First-principles data

PET-OMat-S (machine-learned potential) gives GaAlNAs (P3m1) a cell volume per atom of 17.0 A^3/atom.
r2SCAN meta-GGA gives HfAuIn (F$\bar{4}$3m) a hole conductivity effective mass (directional harmonic mean) of 0.512 m_e, a Hill-averaged shear modulus G$_H$ of 59.98 GPa, a Young's modulus (Voigt–Reuss–Hill average) of 155.5 GPa, a C$_{11}$ of 188.5 GPa and a C$_{12}$ of 96.71 GPa.
r2SCAN+SOC gives Ga4BSb5 (R3m) (on the lattice of Al4BSb5) a DOS within ~0.2 eV of E$_F$ of 0.023 states/eV per atom.
DFT-LDA gives ScIn$_2$Ga$_2$N$_5$ (Imm2) a calculated bandgap of 0.87 eV.
HSE06 hybrid DFT gives LiFeI$_4$ (I$\bar{4}$) (remark: not the ground state; without LO-TO splitting) an ω$_{max}$(Γ) of 266 cm^-1.
DFT (PBEsol) predicts that LaTaN$_2$O (Ima2) has a hole conductivity effective mass (directional harmonic mean) of 1.516 m_e, a Hill-averaged shear modulus G$_H$ of 67.57 GPa, a Young's modulus (Voigt–Reuss–Hill average) of 183.0 GPa, a Poisson's ratio (Voigt–Reuss–Hill average) of 0.354 and a speed of sound (longitudinal, polycrystalline) of 5.678 km s⁻¹.
HISS predicts that Hg4Zn2SeTe5 (Cm) has a calculated bandgap of 0.73 eV.
DFT (PBEsol) predicts that TaNb3AsSb3 (Pmm2) has a cell volume per atom of 19.8 A^3/atom.
r2SCAN-L gives WIn$_2$SbO$_8$ (Cmmm) a DOS within ~0.4 eV of E$_F$ of 0.121 states/eV per atom.
r2SCAN meta-GGA gives alpha-rhombohedral elemental boron an incompressibility of 215 GPa. As measured, B (phase not stated) has a bulk modulus of 178 GPa.
r2SCAN meta-GGA predicts that Pd$_4$Mo (R$\bar{3}$m) (same cell size and shape as Ta$_4$Mo) has a mean nearest-neighbor separation of 2.768 Å and a d$_{avg}$ (Pd site to first-shell neighbours) of 2.948 Å.
DFT-LDA gives In2CdF4 (I4/mmm) (+2.4% biaxial strain in the (001) plane) a strain energy E$_s$ of 6.489 meV/atom and a mean in-plane normal stress in the tension-positive convention of 2.678 GPa.
r2SCAN meta-GGA predicts that Ta2W2Al (I4/mmm) has a minimum optical phonon frequency ω$_{min}$ at the Γ point (imaginary modes negative) of 98.30 cm^-1.
DFT (PBEsol) gives Ta$_5$Cu (P2/m) a cell volume per atom of 16.8 A^3/atom.
DFT (PBEsol) predicts that RbSrBiBr6 (P312) has a formation energy from the elements of -1.58 eV/atom.
DFT (PBEsol) gives Nb$_6$CN$_5$ (R32) a C$_{33}$ of 811.1 GPa, a C$_{44}$ of 210.9 GPa, a Poisson's ratio (Voigt–Reuss–Hill average) of 0.245, a speed of sound (longitudinal, polycrystalline) of 8.528 km s⁻¹, a polycrystalline transverse sound velocity of 4.958 km s⁻¹ and a Debye temperature (elastic) of 742.5 K.
DFT (PBEsol) gives BSiSbN$_4$ (R3) an effective mass of electrons of 0.67 m_e.
SCAN+rVV10 gives Cs3RbK2Au3Cl3 (Cm) a formation energy from the elements of -1.27 eV/atom.
DFT (PBEsol) predicts that MgZn5 (P-6m2) has an intrinsic resistivity at 300 K of 8.2 μΩ cm. In the lab, MgZn5 (phase not stated) shows a resistivity of 23.697 μΩ cm (polycrystal, 313 K, electrical conductivity, deformed sample).
r2SCAN meta-GGA gives Mg$_4$Bi$_2$AsPO$_{12}$ (Amm2) (pressurized to 3 GPa) (remark: without LO-TO splitting) an ω$_{max}$(Γ) of 1124 cm^-1.
HSE06 hybrid DFT gives Y$_2$PdAg (Amm2) (remark: without LO-TO splitting) an ω$_{max}$(Γ) of 177 cm^-1.
r2SCAN meta-GGA gives Sc$_3$CuNi$_2$ (P4/mmm) a cell volume per atom of 16.0 A^3/atom.
MACE-MPA-0 (machine-learned potential) predicts that Cs3RbMg4Bi4 (I4mm) has an incompressibility of 17 GPa.
r2SCAN meta-GGA predicts that CdZn3TeSSe2 (Amm2) has a hole conductivity effective mass (directional harmonic mean) of 0.262 m_e, a highest zone-center phonon frequency of the computed cell of 257.6 cm^-1 and a mixing enthalpy with respect to Amm2 CdZn$_3$S$_2$Se$_2$ and Amm2 CdZn$_3$Te$_2$Se$_2$ of 57.02 meV/atom.
r2SCAN meta-GGA predicts that InGe (P4/mmm) has a formation energy from the elements of 0.31 eV/atom.
DFT (PBEsol) gives cuprous hexafluoroantimonate (R$\bar{3}$) a cell volume per atom of 16.1 A^3/atom.
HSE06 hybrid DFT gives MgYAu$_2$Zn$_2$ (P$\bar{3}$m1) (remark: without LO-TO splitting) an ω$_{max}$(Γ) of 235 cm^-1.
HSE12s+SOC gives Cs$_2$RbPF$_6$ (Fm$\bar{3}$m) an effective mass of electrons of 1.09 m_e.
HSE06 hybrid DFT predicts that Pb4ZnS4Se (R3m) has a minimum optical phonon frequency ω$_{min}$ at the Γ point (imaginary modes negative) of -40.15 cm^-1.
DFT (PBEsol) predicts that HfTi$_2$Fe$_2$OsAl$_6$ (Cm) (remark: doubtful) has a hole conductivity effective mass (directional harmonic mean) of 0.753 m_e.
DFT (PBEsol) predicts that carborundum (P3m1) (+3% axial strain in the [11$\bar{2}$0] direction) has a minimum optical phonon frequency ω$_{min}$ at the Γ point (imaginary modes negative) of 160.4 cm^-1.
DD-PBE0 gives CaSbAsO6 (P312) a calculated bandgap of 6.29 eV.